Calculated properties

When tetragonal Al₂InP₂As (I4̄m2) (-2.4% uniaxial strain along [110]) is calculated with PET-OMAD-S (machine-learned potential), the volume is 22.6 Å³ per atom.